Computed values

- Ba2Rh2Zn [Immm]: r²SCAN ΔH$_f$ -0.32 eV/atom
- Cd2ZrO4 [Imma]: r²SCAN ΔH$_f$ -2.26 eV/atom
- Hf$_3$NbRu$_2$Zn$_2$ [I4mm]: HSE ΔH$_f$ -0.43 eV/atom
- Mn2IrSn [F-43m]: GGA-PBEsol (remark: not the ground state) ΔH$_f$ 0.08 eV/atom
- BeOsPb [I4mm]: RPA@r²SCAN ΔH$_f$ 0.34 eV/atom
- TaVWSi$_6$ [Fmm2]: r²SCAN ΔH$_f$ -0.35 eV/atom
- CsSbSTe [R3m]: HSE ΔH$_f$ -0.60 eV/atom
- LaMn$_2$Ga$_2$ [I4/mmm]: HSE (remark: not the ground state) ΔH$_f$ -0.44 eV/atom